Simulation summary

crystal & symmetry & system & functional & result \\
\hline
Ta2Nb5Pd & I4/mmm & - & r2SCAN-L & DOS near E$_{F}$ (about ±0.4 eV) 1.038 states/eV per atom \\
D019 TiCo$_{3}$ & P6$_{3}$/mmc & - & GGA-PBEsol & magnetization M 0.7 μB per atom \\
Ba$_{5}$In$_{2}$Sn & Fmmm & - & BEEF-vdW & DOS near E$_{F}$ (about ±0.4 eV) 1.143 states/eV per atom \\
La2GaSi3 & Fmmm & K substituting for La (next to 4 Ga and 8 Si), 12.5% K & r²SCAN & DOS near E$_{F}$ (about ±0.4 eV) 0.494 states/eV per atom \\
RhGeTe & Pbca & P-on-Te substitution (P$_{\mathrm{Te}}$), 1 out of 8 & GGA-PBEsol & calculated occupied-unoccupied gap 0.000 eV \\
ordered AlAs$_{0.5}$Sb$_{0.5}$ & Cm & - & HSE & DOS near E$_{F}$ (about ±0.4 eV) 0.244 states/eV per atom \\
Au5Ag & P-6m2 & - & HSE & DOS near E$_{F}$ (about ±0.4 eV) 0.246 states/eV per atom \\
Mg$_{2}$NiCu$_{3}$ & R$\bar{3}$m & neutral antisite Ni on the Cu sublattice (Ni$_{\mathrm{Cu}}$), 24-atom supercell & rSCAN & DOS near E$_{F}$ (about ±0.4 eV) 0.444 states/eV per atom \\